Calculated properties

coesite (SiO2) in C2/c | DFT-PBEsol | a-axis length 7.182 Å | cell parameter along the b axis 12.45 Å | c 7.166 Å | conventional unit-cell parameter β 119.6 °; vs measured: a = 7.143, c = 12.36 Å (coesite, 296 K, monoclinic setting with gamma = 120 deg, X-ray diffraction, on the paper's own axes)
HfZr2N3 in I4/mmm, Ta dopant on a Hf site, 1/5 substitution | DFT-PBE | a-axis length 3.231 Å | c 13.70 Å | avg. dopant–NN distance (6 neighbors) 2.276 Å | per-atom volume change ΔV/V0 -0.588 %
YPtCu4 in F-43m, Zn dopant on a Cu site, 1/16 substitution | DFT (LDA) | a-axis length 6.898 Å | avg. dopant–NN distance (6 neighbors) 2.452 Å | per-atom volume change ΔV/V0 0.540 %
Sn in P6/mmm | DFT-PBE | a-axis length 3.253 Å | c 3.072 Å | mass density 7.001 g/cc | mean distance to the closest neighbouring atom 3.072 Å | shortest nearest-neighbor distance 3.072 Å; vs measured: Sn (white tin (β, body-centred tetragonal), I41/amd): density = 7.3 g/cm³